DFT results

Q: What does HSE06 ΔSCF on r2SCAN+rVV10 geometries give for a surface Cl atom (bonded to C of the adsorbate; 2.0 Å above the adsorbate-free surface's top heavy atom) beside reacted C2H2 (turned into C2H2Cl (with Cl from the slab, on Si)) on Cl/Si(100)-(2×1) (1 ML, one Cl per dimer atom) (adsorbate coverage of 0.85 per nm²) (remark: other products may be lower)?
A: The BE(Cl 2p3/2) relative to E_vac of the surface prior to adsorption (single-line experimental calibration) is 205.22 eV.